DFT results

crystal	space group	case	method	remark	result
H-covered InN(0001) surface with (2×2) periodicity and N adatoms	-	reaction CH3(g) + H* → CH4(g) (abstraction by a radical) at a surface N adatom, surface supercell of 1.30 nm²	transition-state theory on HSE06-D3(BJ)//r²SCAN+rVV10	r2SCAN+rVV10 missed its lab check on barriers; a higher saddle may lie on the way; the barrier may be largely the molecule's release from another site	log10 of the rate in s⁻¹ per unoccupied site for gas-phase reactant at 1 Torr crossing the barrier at 400 °C 1.6; log10 of the rate in s⁻¹ per unoccupied site for gas-phase reactant at 1 Torr crossing the barrier at 550 °C 2.1; log10 of the rate in s⁻¹ per unoccupied site for gas-phase reactant at 1 Torr crossing the barrier at 700 °C 2.4
calcium fluoride	Fm-3m	Rh<sub>Ca</sub> center	r²SCAN with HSE06 band edges	-	E<sub>ZPL</sub> (hole capture, initial charge -1) 6.37 eV; relaxation energy for hole capture in charge state -1 1.77 eV; mean phonon energy of the q → q + 1 hole-capture transition with q = -1 39 meV; lower-bound Huang-Rhys factor for capture of a hole by the defect with charge -1 45.3; classical energy barrier for hole capture by multiphonon emission at charge -1 3.00 eV; PL FWHM (300 K, hole capture, initial charge -1) 0.77 eV